DFT results

We ran r2SCAN + T-matrix and Boltzmann transport on interstitial N in 4H-SiC [P63mc] (4H polytype, neutral, 1 unpaired electron, 1e20 defects/cm³, 300 K, relaxation-time approximation) (remark: this method missed its lab check; leaves out scattering by the defect's spin or reorientation) and found that its phonon frequency at 50% cumulative lattice thermal conductivity is 3.3 THz and its phonon mean free path Λ corresponding to a normalized cumulative thermal conductivity of 50% is 1100 nm.
When the first transition state in the aqueous cleavage of the Zr-O bond of ZrF3-OZr(OH)3 (a cluster model of ZrO2) by H2O2 (keeping its O-O bond) (3 further explicit waters, etchant at 1 mol/L, a path on which the metal first binds the new group; at this point: Zr-O forms) is calculated with B3LYP-D4/C-PCM, the Zr–O distance to the leaving group is 2.192 Å, the magnitude of the imaginary frequency ν‡ is 67 cm^-1, the d(Zr–O) of the forming bond is 3.330 Å and the angle θ between the incipient bond and the bond to the leaving group (LG) is 91 degrees.